Simulation summary

According to r²SCAN+D3(BJ), Rb4TeHI (space group I4mm) (remark: doubtful: it includes the strain energy of another functional's geometry) has a ΔH$_f$ of -1.2 eV/atom. At the GGA-PBEsol level, rhombohedral BaCaF$_2$ (space group R$\bar{3}$m) shows a ΔH$_f$ of -2.9 eV/atom. According to HSE, ScAg2Si2 (space group I4/mmm) has a ΔH$_f$ of -0.3 eV/atom. According to LDA, Li3SbSe2S2 (space group Fmm2) has a ΔH$_f$ of -0.8 eV/atom.